{"formula": "hafnium niobium nitride HfNb3N6", "sg": "P2_1/m", "xc": "r2SCAN meta-GGA", "shear modulus [GPa]": 129, "Young's modulus [GPa]": 335}
{"formula": "Ag2HfF6", "sg": "P-62m", "xc": "r2SCAN meta-GGA", "shear modulus [GPa]": 19, "Young's modulus [GPa]": 54}
{"formula": "ScSeS", "sg": "P-1", "xc": "r2SCAN meta-GGA", "shear modulus [GPa]": 33, "Young's modulus [GPa]": 82}
{"formula": "chromium iridium oxide CrIrO4", "sg": "Cmmm", "xc": "r2SCAN+U", "shear modulus [GPa]": 113, "Young's modulus [GPa]": 293}
{"formula": "manganese nickel phosphide MnNiP2", "sg": "Pmc2_1", "xc": "r2SCAN meta-GGA", "shear modulus [GPa]": 98, "Young's modulus [GPa]": 218}
{"formula": "intermetallic ScMn2", "sg": "Cmcm", "xc": "r2SCAN meta-GGA", "shear modulus [GPa]": 60, "Young's modulus [GPa]": 138}
{"formula": "K2NiF4-type Ba2ZrO4", "xc": "r2SCAN meta-GGA", "shear modulus [GPa]": 59, "Young's modulus [GPa]": 152}
{"formula": "Ca2GaGeN", "sg": "P2_1/m", "xc": "r2SCAN meta-GGA", "shear modulus [GPa]": 28, "Young's modulus [GPa]": 67}
{"formula": "Pb2MgTeO6", "sg": "Fm-3m", "xc": "r2SCAN meta-GGA", "shear modulus [GPa]": 72, "Young's modulus [GPa]": 183}
{"formula": "intermetallic Hf2RuOs", "sg": "Fm-3m", "xc": "r2SCAN+rVV10", "shear modulus [GPa]": 123, "Young's modulus [GPa]": 312}
{"formula": "L12 Ni3Cu", "xc": "r2SCAN meta-GGA", "shear modulus [GPa]": 88, "Young's modulus [GPa]": 231}
{"formula": "Ca2AsI", "sg": "R-3m", "xc": "r2SCAN+rVV10", "shear modulus [GPa]": 23, "Young's modulus [GPa]": 57}
{"formula": "L12 Pd3Sn", "sg": "Pm-3m", "xc": "DFT (PBEsol)", "shear modulus [GPa]": 66, "Young's modulus [GPa]": 176}
{"formula": "MgIn11W12O48", "sg": "Amm2", "xc": "r2SCAN+U", "shear modulus [GPa]": 89, "Young's modulus [GPa]": 234}
{"formula": "copper mercury selenide CuHg3Se4", "sg": "I-42m", "xc": "r2SCAN+rVV10", "shear modulus [GPa]": 13, "Young's modulus [GPa]": 36}
{"formula": "Tb3Ir3Ga8", "sg": "Immm", "xc": "r2SCAN meta-GGA", "shear modulus [GPa]": 62, "Young's modulus [GPa]": 157}
{"formula": "intermetallic K3Au3Tl2", "sg": "Cmcm", "xc": "r2SCAN meta-GGA", "shear modulus [GPa]": 9, "Young's modulus [GPa]": 25}
{"formula": "Lu7Ni2Te2", "sg": "Imm2", "xc": "DFT (PBEsol)", "shear modulus [GPa]": 37, "Young's modulus [GPa]": 94}
{"formula": "Sr3Mg2In9", "sg": "Immm", "xc": "r2SCAN meta-GGA", "shear modulus [GPa]": 19, "Young's modulus [GPa]": 49}
{"formula": "rubidium magnesium sulfide Rb2Mg2S3", "sg": "C2/m", "xc": "r2SCAN meta-GGA", "shear modulus [GPa]": 15, "Young's modulus [GPa]": 38}
{"formula": "MgGaO(BO3)", "sg": "Pnma", "xc": "r2SCAN+rVV10", "shear modulus [GPa]": 83, "Young's modulus [GPa]": 214}
{"formula": "NiGeF6", "sg": "R-3", "xc": "r2SCAN+U", "shear modulus [GPa]": 41, "Young's modulus [GPa]": 92}
{"formula": "Co2AsTe2", "sg": "P6_3/mmc", "xc": "r2SCAN meta-GGA", "shear modulus [GPa]": 16, "Young's modulus [GPa]": 41}
{"formula": "Ca3Au3In", "sg": "Cmcm", "xc": "r2SCAN meta-GGA", "shear modulus [GPa]": 21, "Young's modulus [GPa]": 55}
{"formula": "intermetallic ScMn4Al8", "sg": "I4/mmm", "xc": "r2SCAN meta-GGA", "shear modulus [GPa]": 85, "Young's modulus [GPa]": 197}
{"formula": "intermetallic CaAl3", "sg": "P6_3/mmc", "xc": "r2SCAN meta-GGA", "shear modulus [GPa]": 36, "Young's modulus [GPa]": 92}
{"formula": "hafnium titanium nitride Hf2Ti2N3", "sg": "C2/m", "xc": "r2SCAN meta-GGA", "shear modulus [GPa]": 138, "Young's modulus [GPa]": 346}
{"formula": "intermetallic Zr4PtGa", "sg": "P4/mcc", "xc": "r2SCAN meta-GGA", "shear modulus [GPa]": 31, "Young's modulus [GPa]": 85}
{"formula": "lanthanum sulfide LaS3", "sg": "Cmcm", "xc": "r2SCAN+D4", "shear modulus [GPa]": 29, "Young's modulus [GPa]": 73}
{"formula": "clinobarylite (BaBe2Si2O7)", "xc": "r2SCAN+rVV10", "shear modulus [GPa]": 72, "Young's modulus [GPa]": 173}
{"formula": "intermetallic FePd2Pt2", "sg": "C2/m", "xc": "r2SCAN meta-GGA", "shear modulus [GPa]": 67, "Young's modulus [GPa]": 182}
{"formula": "Mg4Hg3Ga", "sg": "P4/mmm", "xc": "r2SCAN meta-GGA", "shear modulus [GPa]": 14, "Young's modulus [GPa]": 40}